{"formula": "iron gallium carbide Fe2GaC", "sg": "No. 194", "xc": "r2SCAN", "net moment [μB/atom]": 0.00}
{"formula": "MnFe2CoPt4 intermetallic", "sg": "No. 123", "xc": "r2SCAN", "net moment [μB/atom]": 0.69}
{"formula": "SnSb2O7", "sg": "No. 14", "xc": "r2SCAN+rVV10", "net moment [μB/atom]": 0.00}
{"formula": "SrV2O4Se2", "sg": "No. 1", "xc": "r2SCAN", "remark": "the magnetic order is undecided", "net moment [μB/atom]": 0.33}
{"formula": "RbFeSiO4", "sg": "No. 33", "xc": "r2SCAN+U", "net moment [μB/atom]": 0.00}
{"formula": "CeSi2O6", "sg": "No. 162", "xc": "r2SCAN", "net moment [μB/atom]": 0.00}
{"formula": "zinc-blende LiI", "xc": "r2SCAN", "net moment [μB/atom]": 0.00}
{"formula": "Li3MnNb3O7", "sg": "P3m1", "xc": "r2SCAN+U", "net moment [μB/atom]": 0.00}
{"formula": "Mn2SiO5", "sg": "No. 88", "xc": "r2SCAN", "net moment [μB/atom]": 0.00}
{"formula": "Zn2Ga3Ge5", "sg": "P-42m", "xc": "r2SCAN", "net moment [μB/atom]": 0.00}
{"formula": "Fr3SbTe4", "sg": "No. 217", "xc": "r2SCAN+rVV10", "net moment [μB/atom]": 0.00}
{"formula": "CaTiVCoCu", "sg": "No. 164", "xc": "r2SCAN", "remark": "the magnetic order is undecided", "net moment [μB/atom]": 0.17}
{"formula": "hafnium iron arsenide HfFe4As4", "sg": "No. 164", "xc": "r2SCAN+rVV10", "net moment [μB/atom]": 0.00}
{"formula": "nickel palladium indium telluride NiPd6InTe", "sg": "No. 12", "xc": "r2SCAN", "remark": "the magnetic order is undecided", "net moment [μB/atom]": 0.00}
{"formula": "NiRhAl2 intermetallic", "sg": "No. 123", "xc": "r2SCAN", "net moment [μB/atom]": 0.00}
{"formula": "calcium chromium telluride CaCr2Te4", "sg": "No. 227", "xc": "r2SCAN+rVV10", "net moment [μB/atom]": 0.86}
{"formula": "SrCoPd", "sg": "P21/m", "xc": "r2SCAN", "remark": "the magnetic order is undecided", "net moment [μB/atom]": 0.64}
{"formula": "Mn4Fe3Sb3", "sg": "P-3m1", "xc": "r2SCAN+rVV10", "net moment [μB/atom]": 0.23}
{"formula": "Ba2Au(PO4)2", "sg": "C2/m", "xc": "r2SCAN", "net moment [μB/atom]": 0.00}
{"formula": "silver magnesium oxide Ag2MgO2", "sg": "No. 72", "xc": "r2SCAN", "net moment [μB/atom]": 0.00}
{"formula": "Hf2VAu intermetallic", "sg": "No. 166", "xc": "r2SCAN", "remark": "the magnetic order is undecided", "net moment [μB/atom]": 0.20}
{"formula": "In2Ge3N4", "sg": "P-3m1", "xc": "r2SCAN", "net moment [μB/atom]": 0.00}
{"formula": "sodium niobium oxide Na7NbO6", "sg": "No. 198", "xc": "r2SCAN", "net moment [μB/atom]": 0.00}
{"formula": "aluminum vanadium oxide Al2V2O7", "sg": "No. 2", "xc": "r2SCAN", "remark": "the magnetic order is undecided", "net moment [μB/atom]": 0.18}